Simulation summary

AmRbTe2 (#166)
functional: r2SCAN+rVV10
DOS at the Fermi level (SOC included): 0.78 per eV per atom

SnTa6Sb (#200)
functional: r²SCAN
DOS at the Fermi level (SOC included): 0.80 per eV per atom

Sn4AlLa2Li3 (#115)
functional: r²SCAN
DOS at the Fermi level (SOC included): 0.09 per eV per atom

Nb3YbO6 (#182)
functional: r²SCAN
DOS at the Fermi level (SOC included): 0.52 per eV per atom

Au2LaBaSb2 (#194)
functional: r2SCAN+rVV10
DOS at the Fermi level (SOC included): 0.36 per eV per atom

Hf3Fe8Si (R3m)
functional: r²SCAN
DOS at the Fermi level (SOC included): 0.40 per eV per atom
cohesive energy Ec including the spin-orbit interaction: 5.16 eV per atom

Pt7Ni4Mn (#2)
functional: r²SCAN
DOS at the Fermi level (SOC included): 0.91 per eV per atom
cohesive energy Ec including the spin-orbit interaction: 4.98 eV per atom

Sn2Ga5In2 (#12)
functional: r²SCAN
DOS at the Fermi level (SOC included): 0.39 per eV per atom

Pt2As (#194)
functional: r²SCAN
DOS at the Fermi level (SOC included): 0.33 per eV per atom

Pd5SiSb (#123)
functional: r²SCAN
DOS at the Fermi level (SOC included): 0.35 per eV per atom

Zr2NbTe6 (C2/m)
functional: r2SCAN+rVV10
DOS at the Fermi level (SOC included): 0.38 per eV per atom

WMn4Ir (F-43m)
functional: r²SCAN
DOS at the Fermi level (SOC included): 0.71 per eV per atom
cohesive energy Ec including the spin-orbit interaction: 4.43 eV per atom

YIr2Al3 (P6/mmm)
functional: r²SCAN
DOS at the Fermi level (SOC included): 0.40 per eV per atom
cohesive energy Ec including the spin-orbit interaction: 5.50 eV per atom

Pt2MgSc2Y (#164)
functional: r²SCAN
DOS at the Fermi level (SOC included): 0.68 per eV per atom
cohesive energy Ec including the spin-orbit interaction: 4.98 eV per atom

V2Pd6Pt (C2/m)
functional: r²SCAN
DOS at the Fermi level (SOC included): 0.88 per eV per atom

IrCo2 (#12)
functional: r²SCAN
DOS at the Fermi level (SOC included): 0.85 per eV per atom
cohesive energy Ec including the spin-orbit interaction: 5.17 eV per atom

IrRh3La2Si4 (#115)
functional: r²SCAN
DOS at the Fermi level (SOC included): 0.47 per eV per atom
cohesive energy Ec including the spin-orbit interaction: 5.97 eV per atom

Ir4Ca3Si4 (#217)
functional: r²SCAN
DOS at the Fermi level (SOC included): 0.42 per eV per atom
cohesive energy Ec including the spin-orbit interaction: 5.53 eV per atom

Cu6BiO8 (#225)
functional: r2SCAN+U
DOS at the Fermi level (SOC included): 0.05 per eV per atom

CaNiIrP2 (I-4m2)
functional: r²SCAN
DOS at the Fermi level (SOC included): 0.57 per eV per atom
cohesive energy Ec including the spin-orbit interaction: 4.81 eV per atom

Pt2PdHf (#123)
functional: r²SCAN
DOS at the Fermi level (SOC included): 0.07 per eV per atom

AuMg4Sr (#51)
functional: r²SCAN
DOS at the Fermi level (SOC included): 0.44 per eV per atom

Tl6Hg2Sb (#189)
functional: r²SCAN
DOS at the Fermi level (SOC included): 0.28 per eV per atom

LaNiPtGa2 (P4/nmm)
functional: r²SCAN
DOS at the Fermi level (SOC included): 0.56 per eV per atom

CrTa12 (#166)
functional: r²SCAN
DOS at the Fermi level (SOC included): 0.63 per eV per atom
cohesive energy Ec including the spin-orbit interaction: 7.12 eV per atom

Sc3IrGa5 (Amm2)
functional: r²SCAN
DOS at the Fermi level (SOC included): 0.32 per eV per atom

Sn3In12Sb (#123)
functional: r²SCAN
DOS at the Fermi level (SOC included): 0.45 per eV per atom

Ga4PtIr3Ca2 (#115)
functional: r²SCAN
DOS at the Fermi level (SOC included): 0.36 per eV per atom

ZnRh4Hf3 (#123)
functional: r²SCAN
DOS at the Fermi level (SOC included): 0.60 per eV per atom
cohesive energy Ec including the spin-orbit interaction: 5.94 eV per atom

Bi3In8 (#12)
functional: r2SCAN+rVV10
DOS at the Fermi level (SOC included): 0.47 per eV per atom

Ir2RhFe (#123)
functional: r²SCAN
DOS at the Fermi level (SOC included): 0.91 per eV per atom
cohesive energy Ec including the spin-orbit interaction: 5.74 eV per atom

Pt4Pd3Mn (#12)
functional: r²SCAN
DOS at the Fermi level (SOC included): 1.29 per eV per atom